DFT results

PBE predicts that monoclinic Sb₃AlPAs₃ (Pm) (remark: without LO-TO splitting) has a highest phonon wavenumber at q = 0 (without LO–TO splitting) of 331 cm-1.

PBEsol predicts that TiTaSi2 (P-6m2) (-1.2% uniaxial strain along [001]) (remark: without LO-TO splitting) has a highest phonon wavenumber at q = 0 (without LO–TO splitting) of 416 cm-1.